| Formula | System | Functional | Attractive force drawing H back to the surface after 2.14 fs [eV/Å] | Attractive force drawing H back to the surface after 4.95 fs [eV/Å] | Attractive force drawing H back to the surface after 9.2 fs [eV/Å] | Attractive force drawing H back to the surface after 15.3 fs [eV/Å] |
|---|---|---|---|---|---|---|
| (2×1)-reconstructed Si(100) surface with one H per dimer atom, to which 1.7 HCl per nm² are then added | recoil ejection of H from the surface, kick along the outward normal to the H atom, which has 1 H-Si bond to the surface and lies 0.56 Å below the highest atom, 1.18 nm² cell at 0 K, one trajectory after a recoil of 3.701 eV | r2SCAN molecular dynamics | 2.93 | 2.41 | 0.79 | 0.32 |